DFT results

## the gas-phase dissociative ionization e⁻ + SiBr(OMe)3 → Si(OMe)3 + Br⁺ + 2 e⁻
r²SCAN-D4//ωB97X-D3(BJ) results
remark: not checked against measurements
thermochemical threshold energy at 0 K: 16.13 eV

## β-Si3N4(0001) with 6.0 NH2 and 6.0 NH per nm², reaction N-H* + SiMe3(NHSiMe3) → N-SiMe3* + SiMe3(NH2) (first ligand exchange), 1.50 nm² cell
ωB97M-V//r²SCAN+rVV10 results
remark: r2SCAN+rVV10 missed its lab check on barriers
activation barrier (from the adsorbed state): 2.15 eV
transition-state energy (relative to the separated reactants): 1.47 eV
reverse barrier (from the adsorbed products): 2.19 eV
overall barrier (largest rise from any state to a later one, desorption included): 2.15 eV

## individual Ta atom on a free-standing 1H-WSe₂ membrane with a defect cut from its upper face by removing one W and three Se atoms bonded to it
rev-vdW-DF2 on r²SCAN+rVV10 geometries results
remark: the same calculation in r2SCAN+rVV10 missed its lab check
binding energy (at its deepest site, against the free atom, positive if bound): 9.48 eV
energy relative to the free atom (at the transition state for passing through): -8.83 eV
energy relative to an adatom on the pristine sheet (at its deepest site): -7.66 eV
energy relative to an adatom on the pristine sheet (at the transition state for passing through): -7.01 eV

## adsorbate-free Ru(0001), surface Ru atom (bonded to 9 Ru, and to F of the adsorbate; level with the adsorbate-free surface's top heavy atom) beside intact adsorbed CF2, coverage 0.99 × 10¹⁴ cm⁻²
r²SCAN+rVV10 results
shortest bond length Ru-Ru: 2.56 Å
longest bond length Ru-Ru: 2.75 Å
bond length Ru-F (to the adsorbate): 2.38 Å

## clean copper (111) surface, reaction FC6H4NH2 → C6H5FN* + H* (by C-H scission), 0.88 nm² slab cell, gas phase at 10 Pa
transition-state theory on rev-vdW-DF2//r²SCAN+rVV10 results
remark: this method missed its lab check on sticking probabilities
log10 of the rate constant of the reaction from the adsorbed state in s⁻¹ (250 °C): 0.2

## intermediate of the gas-phase protolysis Pt(MeCp)(CH3)3 + HCl → Pt(MeCp)(CH3)2Cl + CH4, singlet PES, new H–C bond alongside the initial Pt–C bond, without any other reacting bonds
PBE0-D3(BJ)//ωB97X-D3(BJ) results
remark: not checked against measurements
enthalpy at 298 K relative to the separated reactants: 105.2 kJ/mol

## SiH₂Cl/W(110)
optB88-vdW//rev-vdW-DF2 results
remark: the same calculation in rev-vdW-DF2 missed its lab check; some starts fell apart, so it may be short-lived
formation energy (against SiH4(g), HCl(g) and H2(g)): -3.00 eV

## the gas-phase dissociative ionization e⁻ + MoCpBr2 → MoCpBr + Br⁺ + 2 e⁻
ωB97M-V//ωB97X-D3(BJ) results
remark: not checked against measurements
thermochemical threshold energy at 0 K: 15.00 eV

## ferroelectric ZrO₂ (space group Pca2_1) doped with yttrium at 12.5% of the cation sites in clusters of neighboring atoms and compensated by vacancies at 3.12% of the oxygen sites, zero stress, Zr₂₈Y₄O₆₂ supercell, single domain, axis 1 ∥ long axis, axis 3 ∥ P (fluorite reference)
r2SCAN results
remark: not checked against measurements; the polar phase is strongly distorted
elastic constant C11: 317 GPa
elastic constant C22: 388 GPa
elastic constant C33: 387 GPa
elastic constant C23: 134 GPa
elastic constant C13: 103 GPa
elastic constant C12: 127 GPa

## tetragonal P42/nmc phase of ZrO₂ with Sc on 6.25% of the cation sublattice, 1.56% of O sites vacant for charge compensation and a further 3.12% vacant without compensation, stress-free, Zr₃₀Sc₂O₆₁ SQS supercell, one configuration
PBEsol results
remark: not checked against measurements
mean optical permittivity: 6.06

## methylated amorphous SiO2 (a model of SiOCH), with 2.8 Si-CH3 and 1.4 OH per nm², acetic acid adsorbed, 1.45 nm² cell
optB88-vdW//r²SCAN+rVV10 results
remark: not checked against measurements; a lower, reacted state exists; one patch of a glass that a learned potential made; the slab may have a lower form
molecular adsorption energy (negative if bound): -0.95 eV

## the gas-phase reaction C6H5NH2 + cyclo[OSiH2OSiH2] → C6H5NHSiH2OSiH2OH, second reactant: a molecular model of a siloxane ring of two Si; surface modeled: silica
ωB97X-D3(BJ) results
Hirshfeld charge on the Si at the reaction site in the product: 0.45 e

## the gas-phase reaction MoHCp(CO)3 → MoCp(CO)3 + H
CCSD(T)//PBE0-D3(BJ) results
remark: not checked against measurements
reaction enthalpy at 298 K: 286.7 kJ/mol

## 4H-silicon carbide, carbon monovacancy (V_C), 1×10²⁰ cm⁻³ defects of charge +2 on quasi-cubic C sites of the 4H lattice, mean over crystal directions, ignoring scattering by free carriers
HSE06 (partly with r²SCAN force constants) + T-matrix and Boltzmann transport results
remark: the same calculation in r2SCAN missed its lab check on dopants that give free carriers; the defect's scattering is probably a little low; from a small supercell, whose images affect the defect strongly; a lower structure may have been missed; this charge state may not be the stable one
lattice thermal conductivity at 200 K: 320 W/(m K)
lattice thermal conductivity at 400 K: 140 W/(m K)
lattice thermal conductivity at 600 K: 96.2 W/(m K)

## non-crystalline InGaZnO₄ with 6.9 surface OH per nm², reaction O-H* + O-AlMeCl* → (O)2AlCl* + CH4 (later ligand exchange; following O-H* + AlMe2Cl → O-AlMeCl* + CH4; the grafted Al is bonded to one O and one OH of the surface), 1.16 nm² supercell
transition-state theory on RPBE//r²SCAN+rVV10 results
remark: r2SCAN+rVV10 missed its lab check on barriers; one patch of a glass that a learned potential made
log10 of the rate constant of crossing the barrier in s⁻¹ (100 °C): 0.0
log10 of the rate constant of crossing the barrier in s⁻¹ (200 °C): 2.9
log10 of the rate constant of crossing the barrier in s⁻¹ (300 °C): 4.8
log10 of the rate constant of crossing the barrier in s⁻¹ (400 °C): 6.1

## C on Sb's site in free-standing monolayer antimonene (buckled honeycomb)
rev-vdW-DF2 results
remark: such values missed their lab check
transition level above valence band (+1/0): -0.31 eV
transition level below conduction band (+1/0): 1.53 eV
transition level relative to the vacuum level (+1/0): -5.27 eV
transition level above valence band (0/-1): 1.03 eV
transition level below conduction band (0/-1): 0.19 eV
transition level relative to the vacuum level (0/-1): -3.93 eV